Simulation summary

Compound  Symmetry  Case  Theory  Remark  Result
monoclinic Al2S2Se  Cc  -  GGA-PBEsol  -  softest optical mode frequency at q = 0 (negative if unstable) 67.15 cm⁻¹; average high-frequency dielectric constant 5.419; direction-averaged n(0) 2.328
rhombohedral Ga3Al2N4As  R3m  -  HSE  -  average volume per atom 14 Å³/atom
tetragonal In5PAs4  I-4m2  biaxial ε_∥ = +2.4%, (001) plane  r²SCAN  -  a 4.397 angstrom; c lattice constant 29.48 angstrom; ρ_calc 5.271 g cm⁻³; ⟨d_NN⟩ 2.642 angstrom; shortest In–X distance (X in the first shell) 2.604 angstrom; longest In–neighbour distance in the first coordination sphere 2.659 angstrom
Cs2TeCl4I2  I4/mmm  -  r²SCAN  -  average electron effective mass 0.43 m0
Ti2TaW2N5  P3m1  -  GGA-PBEsol  -  elastic stiffness coefficient c33 745.6 GPa; elastic stiffness coefficient c44 168.9 GPa; ν_VRH 0.249; isotropic aggregate V_P 7.153 km/s; isotropic aggregate V_S 4.135 km/s; Debye temperature (elastic) 635.0 K
triclinic AsCl2Br  P1  -  r²SCAN+D3(BJ)  without LO-TO splitting  highest optical phonon frequency at Γ 361 cm⁻¹
hexagonal Mg3Y3PdSi2  P-62m  -  GGA-PBEsol  -  G_H 52.87 GPa; E_Hill 129.4 GPa; elastic stiffness coefficient c11 136.0 GPa; elastic stiffness coefficient c12 37.81 GPa; elastic stiffness coefficient c13 58.08 GPa; elastic stiffness coefficient c33 124.4 GPa
tetragonal PbTiO3  P4mm  -  DD-r²SCANH  -  computed band gap E_g 3.5 eV
rhombohedral KI2  R-3m  -  GGA-PBEsol  -  average volume per atom 54 Å³/atom
rhombohedral CaMgAsCl  R-3m  -  HSE06+D3  -  softest optical mode frequency at q = 0 (negative if unstable) 65.33 cm⁻¹
cubic TiNiCuAl  F-43m  at 8 GPa  SevenNet-l3i5 (machine-learned potential)  -  average volume per atom 12 Å³/atom
orthorhombic CsRb3Sr2Ca2As4  Fmm2  at 1 GPa  GGA-PBEsol  -  computed direct band gap 1.299 eV